CuSnF6 (No. 2) (under uniaxial strain of -4.5% in the [010] direction) was studied in CHGNet 0.3.0 (machine-learned potential), where its elastic strain energy equals 2.205 meV/atom and its uniaxial stress (+ tensile, − compressive) equals -1.133 GPa.